DFT (PBE) predicts that PdBa₄O₆ [R3̄c] has a volume of 17.8 Å³ per atom.
DFT (PBE) gives TaTiC₂ [R3̄m] a volume of 10.7 Å³ per atom.